DFT results

* trigonal Be₂ThC₂ in P3̄m1: DFT (r2SCAN) volume per atom 12 Å³ per atom
* RbCoF4 in Aem2: r2SCAN+U volume per atom 15 Å³ per atom
* TiW3 in P4/mmm: DFT (r2SCAN) volume per atom 16 Å³ per atom
* orthorhombic AgPt₂Ca₂ in Immm: DFT (r2SCAN) volume per atom 22 Å³ per atom
* Eu2IBrF2 in P4/nmm: r2SCAN+rVV10 volume per atom 23 Å³ per atom
* monoclinic AuHgSBr in P2₁/m: DFT (r2SCAN) volume per atom 29 Å³ per atom
* IrPt2B2 in R-3m: DFT (LDA) volume per atom 12 Å³ per atom
* monoclinic InCuP₂S₆ in Cc: DFT (PBE) volume per atom 25 Å³ per atom
* orthorhombic Co₂MnHfH in Immm: DFT (r2SCAN) volume per atom 12 Å³ per atom
* trigonal TiMnSe₂ in P3̄m1: DFT (r2SCAN) volume per atom 19 Å³ per atom
* tetragonal Re₂LaP₂ in I4/mmm: DFT (PBE) volume per atom 18 Å³ per atom
* Cs2SnI2Cl2 in Pbam: HSEsol volume per atom 42 Å³ per atom
* orthorhombic MnWB in Pnma: DFT (PBE) volume per atom 11 Å³ per atom
* cubic PdPbCs₂Br₆ in Fm3̄m: r2SCAN+rVV10 volume per atom 34 Å³ per atom
* triclinic AuY₃O₆ in P1̄: DFT (r2SCAN) volume per atom 14 Å³ per atom
* hexagonal KTl₂CO₃Cl in P6₃/mmc: r2SCAN+rVV10 volume per atom 20 Å³ per atom
* hexagonal Os₃CeB₂ in P6/mmm: DFT (r2SCAN) volume per atom 13 Å³ per atom
* Li3Ni5Ge2 in R-3m: DFT (r2SCAN) volume per atom 11 Å³ per atom
* monoclinic PtNiCo₄ in P2₁/m: DFT (r2SCAN) volume per atom 12 Å³ per atom
* monoclinic Ni₂Na₂O₄I in C2/m: DFT (r2SCAN) volume per atom 15 Å³ per atom
* Y5Mg2H8 in I4/mmm: DFT (r2SCAN) volume per atom 15 Å³ per atom
* EuRuIrAs2 in I-4m2: DFT (r2SCAN) volume per atom 19 Å³ per atom
* orthorhombic Cu₂RbI₃ in Cmcm: r2SCAN+rVV10 volume per atom 33 Å³ per atom
* monoclinic Al₃Re₂Si in C2, treated as non-magnetic: DFT (r2SCAN) volume per atom 14 Å³ per atom